DFT results

Q: What does r²SCAN give for interstitial Ni in zinc-blende CdS (F-43m)?
A: The d$_{min}$(Ni–S), q = +2 is 2.36 Å and the d$_{min}$(Ni–S), q = +1 is 2.25 Å.